Simulation summary

rutile MgF2 (P42/mnm), Sn on Mg's site by HSE06 (remark: the host's gap may be too narrow) -> (0/−1) acceptor level above the valence band 9.10 eV, (0/−1) acceptor level below the conduction band 0.37 eV
α-quartz silicon dioxide, Ga-for-Si substitution, in its lowest form at each charge by DD-r²SCAN (remark: not checked against measurements) -> (0/−1) acceptor level above the valence band 3.17 eV, pressure coefficient of ε(0/-1) − EV 0 meV/GPa, rate of change with pressure of EC − ET for the (0/-1) level 129 meV/GPa
Re_Zr substitutional defect in freestanding single-layer β-ZrNCl by dielectric-dependent range-separated hybrid r²SCAN (remark: depends on the cell's size; a charge is only barely stable; such values missed their lab check) -> (−1/−2) double acceptor level above the valence band 3.85 eV, (−1/−2) double acceptor level below the conduction band 0.03 eV, vacuum-referenced (-1/-2) charge transition level -4.12 eV
tetragonal barium titanium oxide (No. 99), Mg-for-Ti substitution by DD-RSH-CAM (remark: the perfect host is probably unstable at 0 K) -> (+1/−1) transition level above the valence band 1.08 eV, (+1/−1) transition level below the conduction band 3.26 eV, (−1/−2) double acceptor level above the valence band 1.10 eV, (−1/−2) double acceptor level below the conduction band 3.24 eV
4H-silicon carbide, vacancy-vacancy pair (V_C–V_C), on the quasi-cubic site of C and the quasi-cubic site of C, net spin 1 μB at charge +1 and 0 μB at charge 0 by HSE06 -> (+1/0) donor level above the valence band 1.68 eV, (+1/0) donor level below the conduction band 1.46 eV
zinc-blende boron phosphide, H-for-P substitution by HSE06 (remark: a charge may not be stable) -> (+2/+1) double donor level above the valence band 0.03 eV, (+2/+1) double donor level below the conduction band 1.93 eV
α-AlF3 (R-3c), interstitial H by r²SCAN with HSE06 band edges (remark: the host's gap may be too narrow) -> (+1/0) donor level above the valence band 6.64 eV, (+1/0) donor level below the conduction band 3.87 eV, (0/−1) acceptor level above the valence band 8.03 eV, (0/−1) acceptor level below the conduction band 2.49 eV
ferroelectric LN, Ru-for-Nb substitution by DD-RSH-CAM (remark: less sure for a partly filled d or f shell; a charge may not be stable) -> (+2/+1) double donor level above the valence band 1.91 eV, (+2/+1) double donor level below the conduction band 4.39 eV, (+1/0) donor level above the valence band 2.06 eV, (+1/0) donor level below the conduction band 4.24 eV
ordered In0.125Al0.875N (No. 8), W-for-In substitution, an ordered alloy by HSE06 (remark: spin-orbit coupling matters here, and is left out; less sure for a partly filled d or f shell; the host's gap may be too narrow) -> (+3/+2) triple donor level above the valence band 1.66 eV, (+3/+2) triple donor level below the conduction band 2.89 eV, (+2/+1) double donor level above the valence band 2.31 eV, (+2/+1) double donor level below the conduction band 2.24 eV, (+1/0) donor level above the valence band 3.79 eV, (+1/0) donor level below the conduction band 0.76 eV
MgO (Fm-3m), Ni on Mg's site by r²SCAN with HSE06 band edges (remark: less sure for a partly filled d or f shell; the host's gap may be too narrow; this method missed its lab check) -> (+2/+1) double donor level above the valence band 1.11 eV, (+2/+1) double donor level below the conduction band 5.43 eV, (+1/0) donor level above the valence band 1.50 eV, (+1/0) donor level below the conduction band 5.04 eV, (0/−1) acceptor level above the valence band 5.64 eV, (0/−1) acceptor level below the conduction band 0.90 eV
C-type yttrium(III) oxide, Pt-for-Y substitution, on the 24d site with 6 O neighbours at a mean 2.28 Å by G0W0@r²SCAN + r²SCAN relaxation energies (remark: spin-orbit coupling matters here, and is left out; less sure for a partly filled d or f shell; the host's gap may be too narrow; not converged with the cell's size; not checked against measurements) -> (+2/+1) double donor level above the valence band 1.17 eV
wurtzite aluminum nitride (No. 186), C interstitial, net spin 1 μB at charge +1 and 2 μB at charge 0 by DD-r²SCAN (remark: the spin is unsure) -> (+1/0) donor level above the valence band 3.23 eV, (+1/0) donor level below the conduction band 3.41 eV
cubic Sc2O3 (Ia-3), S on O's site by HSE06 (remark: the host's gap may be too narrow) -> (+4/+2) transition level above the valence band 1.58 eV, (+4/+2) transition level below the conduction band 4.13 eV, (+2/0) transition level above the valence band 2.04 eV, (+2/0) transition level below the conduction band 3.68 eV
O on an outer site of N in free-standing monolayer MoSi2N4 by r²SCAN+rVV10+SOC (remark: depends on the cell's size; such values missed their lab check) -> (0/−1) acceptor level above the valence band 2.30 eV, (0/−1) acceptor level below the conduction band -0.40 eV, vacuum-referenced (0/-1) charge transition level -3.17 eV
α-aluminium oxide, P-for-Al substitution, net spin 0 μB at charge -2 and 1 μB at charge -3 by HISS (remark: one charge is never the lowest (negative U); this method missed its lab check) -> (−2/−3) triple acceptor level above the valence band 7.84 eV, (−2/−3) triple acceptor level below the conduction band 1.60 eV
zinc-blende Si0.5Ge0.5, Cd-for-Si substitution, an ordered alloy, net spin 2 μB at charge 0 and 1 μB at charge -1 by HISS (remark: the spin is unsure; this method missed its lab check) -> (0/−1) acceptor level above the valence band 0.39 eV, (0/−1) acceptor level below the conduction band 0.96 eV